Simulation summary

Formula; Space group; Case; Method; Work function [eV]
Y2NO; R-3m; (11-20) surface, 10.2 Å film; r²SCAN+D3(BJ); 3.08